Computed values

Compound & System & Theory & Remark & Result \\
\hline
β-Si3N4(0001) with 6.0 NH2 and 6.0 NH per nm² & N atom (in CH5GaN; bonded to 2 H and Ga; accepting 2 H bonds from N, donating an H bond to N) of the adsorbed product of the step N-GaMe2* + NH3 → N-GaMe(NH2)* + CH4 (earlier: GaMe3 binds at N-H and loses Me as CH4), coverage 0.67 per nm² & PBEsol ΔSCF on r2SCAN+rVV10 geometries & its lab check passed, but had no case like this; the product may have lower forms & N 1s BE (vs. E$_{vac}$ of the adsorbate-free surface, one-point calibration to experiment) 401.33 eV; E$_{B}$(N 1s) − E$_{B}$(substrate N 1s) 0.78 eV \\
amorphous InGaZnO$_{4}$ bearing 6.9 OH groups per square nanometer & C atom (bonded to 2 H and C, and to O of the surface) of intact adsorbed C2H4, adsorption density 0.86 nm⁻² & PBEsol ΔSCF on r2SCAN+rVV10 geometries & not checked against measurements; one small patch, and a learned potential made the glass; the surface is metastable, as it has a lower form; a bond of the surface opens & C 1s BE shift (reference: C attached to C and 2 H in C$_{2}$H$_{4}$ vapor) 0.11 eV \\
HNEtMe adsorbed on bare Ir(111) & coverage 0.98 per nm², intact & r2SCAN+rVV10 & this method missed its lab check & adsorption energy (negative if bound) -1.75 eV \\
gas-phase dissociative electron attachment e⁻ + SnMe3(NSi2H6) → SnMe3 + NSi2H6⁻ & - & ωB97M-V//ωB97X-D3(BJ) & not checked against measurements & minimum energy thermochemically required for the reaction at 0 K 0.80 eV \\